First-principles data

According to RPBE, Ta2WNbS3Te3Se2 (P3m1, no. 156) (-3% equibiaxial strain in (0001)) has a DOS within ~0.4 eV of EF of 0.683 states/eV per atom.